DFT results

amorphous In-Ga-Zn oxide (In:Ga:Zn = 1:4:1), O atom (of a hydroxyl; neighbours Ga at 2.03 Å (which has 5 O), In at 2.22 Å (6 O), In at 2.23 Å (5 O); H at 0.963 Å; 0.96 Å from the defect) at interstitial H (charge +1; as a hydroxyl; nearest metals Zn at 2.4 Å, Ga at 2.5 Å, Ga at 2.5 Å, In at 2.7 Å and In at 2.8 Å)
functional: LAK ΔSCF on r2SCAN geometries
remark: a learned potential made the glass; without the cell's charged background, about 0.2 eV higher per unit of positive charge
core-electron binding energy shift ΔCEBE of O 1s from the O mean in the defect-free film: 1.82 eV

amorphous HfO<sub>2</sub> film on amorphous InGa<sub>3</sub>Zn<sub>2</sub>O<sub>8</sub>, O atom (bonded to 1 Ga at 1.82 Å and 2 Zn at 1.84 to 1.93 Å; 4.4 Å from the defect's centre; 1.3 Å into the amorphous InGa3Zn2O8 from the interface) at an O vacancy with added N (charge -1; 1.0 Å into the amorphous HfO2 from the interface) in a stack
functional: PBEsol ΔSCF on HSE06 geometries
remark: atoms' shifts narrowly missed their lab check; one small model of the interface
O 1s binding energy shift relative to the average inside the defect-free amorphous InGa<sub>3</sub>Zn<sub>2</sub>O<sub>8</sub>: -0.99 eV
initial-state contribution to the O 1s core-level shift relative to the mean line position inside defect-free amorphous InGa<sub>3</sub>Zn<sub>2</sub>O<sub>8</sub>: -1.13 eV
final-state contribution to the O 1s core-level shift relative to the mean line inside defect-free amorphous InGa<sub>3</sub>Zn<sub>2</sub>O<sub>8</sub>: 0.14 eV

the reaction CCHCHCHCC* + O* → CCCHCHCC* + OH* on Ir(100)
functional: r2SCAN+rVV10//rev-vdW-DF2
remark: the same calculation in rev-vdW-DF2 missed its lab check
energy barrier measured from the isolated adsorbed reactants: 1.78 eV

clean 4H-SiC(11-20) after uptake of 11.2 HF/nm², reaction HF(g) → HF(surface, split or whole), A = 1.07 nm² per surface cell
functional: rev-vdW-DF2//r2SCAN+rVV10
remark: r2SCAN+rVV10 missed its lab check on metals; a rebuilt layer, which a real surface needn't reach
avg. reaction energy, zero to current coverage: -2.92 eV
incremental reaction energy, averaged from 7.5 per nm² up to this coverage: -1.16 eV

Al<sub>2</sub>Au in Fm-3m, free-standing 1.49 nm thick (110) film, 7-atomic-layer-thick film
functional: RPBE on rescaled r2SCAN geometries
remark: this method missed its lab check on elements' work functions
Φ: 4.45 eV

MgO in Fm-3m, F–Ti complex (FO–TiMg), charge 0, spin 3/2, about Cs symmetry, nucleus: O with 6 Mg at 2.10 to 2.13 Å, 3.58 Å from the atom with the most spin, mean of 2 alike
functional: HSE06
¹⁷O A-tensor eigenvalue of smallest magnitude: -3.92 MHz
¹⁷O principal hyperfine coupling constant (middle by magnitude): -3.96 MHz
principal component of A(¹⁷O) with the largest absolute value: -5.34 MHz
core contribution to the ¹⁷O Fermi contact term: 0.13 MHz

amorphous InGaZnO4, Zn atom (with a share of the trapped electrons; neighbours O at 1.94, 1.99 and 1.99 Å; nearest metal In at 2.58 Å; 2.2 Å from the defect) at an O vacancy with one H 2.7 Å away (charge -1; as H on metal; the missing O was bonded to 1 In and 3 Zn; the metals nearest to the vacant site are In at 1.4 Å, Zn at 2.2 Å, Zn at 2.4 Å, Zn at 3.0 Å and In at 3.2 Å)
functional: r2SCAN
remark: not checked against measurements; a learned potential made the glass; metals trap two of the electrons, and in HSE06 such forms are almost never as stable as charge +1; includes a lasting rearrangement of the glass; without the cell's charged background, about 0.2 eV higher per unit of positive charge; with the core hole its sign may differ
ΔE<sub>B</sub>(Zn 1s, initial state) with respect to the pristine-film Zn average: 0.20 eV
initial-state Zn 1s core-level binding energy shift relative to the same atom in the defect-free structure: 0.09 eV

bare Rh(111), ordered monolayer of the alcohol C8H18O (R-OH → RO* + ½ H2, R = octyl), 4.02 molecules per nm², 1 per cell
functional: optB88-vdW on rev-vdW-DF2 geometries
remark: not checked against measurements; noisy by about 0.05 eV
substrate work function before coating: 5.45 eV

decomposition of Mo(C<sub>6</sub>H<sub>6</sub>)<sub>2</sub>* to Mo(C<sub>6</sub>H<sub>6</sub>)* + C<sub>6</sub>H<sub>6</sub>* on t-MoSi<sub>2</sub>(112) with Si termination and a precoverage of 19.4 Mo/nm², lateral cell area: 1.65 nm²
functional: harmonic transition-state theory on RPBE//rev-vdW-DF2
remark: the surface itself rearranges; an adsorbed state may be short-lived; the barrier may be far too high, as the path may not begin at the reactant's lowest pose; only an estimate, as no saddle converged; may be too fast, as any rise to the separated fragments isn't counted
decadic logarithm of the forward rate coefficient in s⁻¹ at 200 °C: -6.4
decadic logarithm of the forward rate coefficient in s⁻¹ at 300 °C: -3.1
decadic logarithm of the forward rate coefficient in s⁻¹ at 400 °C: -0.7

amorphous indium-gallium oxide (2:1 In:Ga), O atom (of a hydroxyl; neighbours In at 2.11 Å (which has 6 O), In at 2.14 Å (6 O), In at 2.35 Å (6 O); H at 0.975 Å; 0.97 Å from the defect) at interstitial H (charge -1; as a hydroxyl; nearest metals In at 2.4 Å, In at 2.5 Å, In at 2.5 Å, In at 2.6 Å and Ga at 3.0 Å)
functional: r2SCAN ΔSCF
remark: a learned potential made the glass; metals trap two of the electrons, and in HSE06 such forms are almost never as stable as charge +1; includes a lasting rearrangement of the glass; without the cell's charged background, about 0.2 eV higher per unit of positive charge
core-electron binding energy shift ΔCEBE of O 1s from the O mean in the defect-free film: 1.35 eV

amorphous In-Zn oxide (In:Zn = 2:1), O atom (bonded to 2 In and 1 Zn at 1.93 to 2.12 Å) (the lower in coupling of 2 such), defect-free, quenched sample 8
functional: r2SCAN with semicore states
remark: such values missed their lab check; a learned potential made the glass
¹⁷O quadrupolar coupling constant C_Q: 3.95 MHz

hydroxylated tetragonal SrTiO3(001), SrO-ended, with 3.3 OH that bridge two Sr and 3.3 lattice OH per nm², band of the Ti-O stretch of OH bonded to two Sr and Ti (mixed with the symmetric Sr-O stretch of OH bonded to two Sr and Ti; skeletal bend at OH bonded to two Sr and Ti; 3 modes per cell), A<sub>cell</sub> = 1.2 nm²
functional: r2SCAN+rVV10
remark: not checked against measurements; the real surface's full reconstruction is left out; less sure, as it couples to atoms that were held
infrared intensity I<sub>⊥</sub> (per cell, field perpendicular to the surface plane): 1.1 km/mol

gas-phase dissociation LaH(OEt)2 → LaH(OEt) + OEt
functional: B2GP-PLYP-D3(BJ)//ωB97X-D3(BJ)
remark: not checked against measurements; a structure keeps a stray imaginary mode
bond dissociation energy (BDE) at 0 K: 4.79 eV

Ru(0001) with no preadsorbed species, band of the symmetric N-C stretch of CH3 bonded to N (one mode per cell) at the reacting site before the step NMe2* → MeN=CH2* + H* (earlier: NMe2 is adsorbed alone), A<sub>cell</sub> = 1.0 nm²
functional: rev-vdW-DF2
remark: such values missed their lab check in r2SCAN+rVV10
ω<sub>harm</sub>: 900 cm⁻¹

gas-phase dissociative ionization e⁻ + Sc(NH2)(OiPr)2 → Sc(OiPr)2⁺ + NH2 + 2 e⁻
functional: ωB97M-V//ωB97X-D3(BJ)
remark: not checked against measurements
thermodynamic threshold energy at 0 K: 9.77 eV

Ge(100)-(2×1), with one Cl on each dimer atom, after adsorbing 3.1 O per nm², removal of one surface atom as GeO(g), 1.28 nm² cell
functional: HSE06//r2SCAN+rVV10
remark: not checked against measurements; a rebuilt layer, which a real surface needn't reach; an upper bound
removal energy at the easiest site found, with any ligands taken from the surface: 3.10 eV

the reaction TaCl5* + Si* → TaCl4* + SiCl* on Si-terminated TaSi2(10-12) precovered with 11.8 Si per nm², 1.53 nm² cell
functional: r2SCAN+rVV10//rev-vdW-DF2
remark: the same calculation in rev-vdW-DF2 missed its lab check on clean surfaces' barriers; a ligand has nearly left the adsorbed molecule; the surface itself rearranges
energy barrier measured from the isolated adsorbed reactants: 0.83 eV

the reaction cyclo[CH(SiI2)CHCHCHCH]* → cyclo[CH(SiI)CHCHCHCH]* + I* on Si/Ti-terminated C54-TiSi2(131) (axes a < b < c)
functional: rev-vdW-DF2
remark: this method missed its lab check
intrinsic activation energy of the surface step, from the adsorbed reactant: 0.19 eV

one oxygen atom introduced into the amorphous MoN structure, average over structural realizations, tunnelling omitted
functional: RPBE + harmonic transition-state theory on rescaled r2SCAN geometries and vibrations
remark: not checked against measurements; a most stable site has a host atom moved to another place, and a lower one may have been missed; an unconverged hop may be higher; mostly host atoms move at a saddle, so the prefactor is poor; leaves out a cell with no converged saddle; for H in metallic glasses such barriers are mostly above the measured ones; a learned potential made the glass; may be off by several orders of magnitude
log₁₀(D/m² s⁻¹) at 25 °C: -44.2
log₁₀(D/m² s⁻¹) at 100 °C: -36.7
log₁₀(D/m² s⁻¹) at 400 °C: -23.2

OsAl in Pm-3m, free-standing 1.05 nm thick (100) film, 7 atomic layers, both faces Al-terminated
functional: r2SCAN
remark: this method missed its lab check on elements' work functions
Φ: 3.06 eV

HfO<sub>2</sub>(-111) (monoclinic, fluorinated, 18.3 F/nm²), one impact of a neutral 50 eV Kr atom, normal incidence, impact parameter 1.14 Å to F (1.0 Å above the top) and 1.30 Å to Hf (0.5 Å below the top), slab at 0 K
functional: r2SCAN molecular dynamics
remark: one trajectory, not a mean
max. Kr depth relative to the highest host atom (positive below, negative above): 0.33 Å
minimum over time of the distance from the projectile to the nearest F atom: 1.76 Å
minimum over time of the distance from the projectile to the nearest Hf atom: 1.86 Å
minimum over time of the distance from the projectile to the nearest O atom: 2.02 Å
largest kinetic energy acquired by a recoiling O atom of the target: 1.56 eV
largest kinetic energy acquired by a recoiling Hf atom of the target: 6.25 eV

(0001) surface of β-Si<sub>3</sub>N<sub>4</sub> covered with NH<sub>2</sub> (6.0 nm⁻²) and NH (6.0 nm⁻²), reaction N-SiHCl2* + NH2 → N-SiCl2* + NH3 (hydrogen abstraction by a radical; following N-H* + SiHCl3 → N-SiHCl2* + HCl; the grafted Si is bonded to one NH of the surface), lateral cell size 1.50 nm²
functional: transition-state theory on HSE06-D3(BJ)//r2SCAN+rVV10 with a ωB97M-V cluster correction
remark: not checked against measurements
log10 of the pseudo-first-order rate constant (s⁻¹) for reaction of a free site with the gas at 1 Torr and 100 °C: 2.6
log10 of the pseudo-first-order rate constant (s⁻¹) for reaction of a free site with the gas at 1 Torr and 200 °C: 2.7
log10 of the pseudo-first-order rate constant (s⁻¹) for reaction of a free site with the gas at 1 Torr and 300 °C: 2.9
log10 of the pseudo-first-order rate constant (s⁻¹) for reaction of a free site with the gas at 1 Torr and 400 °C: 3.0
base-10 log of the elementary-step rate constant, in s⁻¹, from the adsorbed initial state at 100 °C: 8.8
base-10 log of the elementary-step rate constant, in s⁻¹, from the adsorbed initial state at 200 °C: 9.3

the gas-phase protolysis CrO2Cl2 + CH3CH(CH3)OH → CrO2(CH3CH(CH3)O)Cl + HCl
functional: ωB97M-V//ωB97X-D3(BJ)
quantum tunnelling correction factor at 100 °C from the Eckart model for the highest transition state: 1.5
quantum tunnelling correction factor at 200 °C from the Eckart model for the highest transition state: 1.3
quantum tunnelling correction factor at 300 °C from the Eckart model for the highest transition state: 1.2
quantum tunnelling correction factor at 400 °C from the Eckart model for the highest transition state: 1.1

Si-C bond rupture in the Si(OH)<sub>3</sub>-C<sub>6</sub>H<sub>5</sub> model cluster by acid hydrolysis with H<sub>3</sub>O⁺(aq), representing a pristine or plasma-processed low-k film, 3 extra explicit H2O, [etchant] = 1 M, direct route, no adduct
functional: LC-ωPBE-D3(BJ)/SMD//B3LYP-D4
remark: this method missed its lab check; the change with temperature is unreliable; probably too high, as the hydronium must stay beside the bond
log10 of the per-bond transition state theory rate in s⁻¹ at 80 °C in 1 M etchant: -8.7
log10 of the per-bond transition state theory rate in s⁻¹ at 160 °C in 1 M etchant: -6.6